First-principles data

Within PBE+D3(BJ), AuLuCl4 (C2/m, no. 12) (remark: doubtful) is found to have a hole effective mass (harmonic mean over directions) of 1.802 m_0.

Within PET-OMAD-S (machine-learned potential), LiAsF6 (R-3, no. 148) (-1% axial strain in the [11-20] direction) is found to have a volume of 12.2 Å^3/atom.